Calculated properties

Q: What does r2SCAN give for Tl2NiPd3Se6 (P-3m1)?
A: The electron effective mass is 0.30 m₀.

Task: estimate the r2SCAN+rVV10 result for C12H12Ho2N2O16 (P-1, no. 2).
Answer: electron effective mass 8.50 m₀

Q: What does r2SCAN+U give for Co2Fe3WP6O24 (R3, no. 146)?
A: The electron effective mass is 23.00 m₀.

Q: What does r2SCAN give for PtYLiGe (F-43m, no. 216)?
A: The electron effective mass is 0.99 m₀.

Task: estimate the r2SCAN+rVV10 result for InNF (C2/m, no. 12).
Answer: electron effective mass 0.60 m₀

Task: estimate the r2SCAN result for ThCu2P2 (P-3m1).
Answer: electron effective mass 0.29 m₀

Task: estimate the r2SCAN result for AuCuS (Cmcm, no. 63).
Answer: electron effective mass 0.31 m₀

Q: What does r2SCAN give for AmRb3F8 (I4/mmm, no. 139)?
A: The electron effective mass is 44.00 m₀.